First-principles data

optB88-vdW//rev-vdW-DF2 gives the reaction Rh(C2H4)2(Cp)* + O* → Rh(C2H4)2* + cyclo[CH(O)CHCHCHCH]* on Rh(111) precovered with 10.2 O per nm² (1.57 nm² cell) (remark: the same calculation in rev-vdW-DF2 missed its lab check on clean surfaces' barriers; includes a transfer of charge that depends on the cell, and is probably overstated; only an estimate, as no saddle converged) an Ea relative to separately adsorbed reactants of 1.49 eV.

r2SCAN+rVV10//rev-vdW-DF2 predicts that the reaction Ir(cod)(Cp)* + O* → Ir(cyclo[CCHCHCHCH])(cod)* + OH* on Ir(111) precovered with 7.4 O per nm² (1.61 nm² cell, cod: 1,5-cyclooctadiene) (remark: the same calculation in rev-vdW-DF2 missed its lab check on clean surfaces' barriers; a lower path, on which other bonds change too, may exist) has an Ea relative to separately adsorbed reactants of 0.79 eV.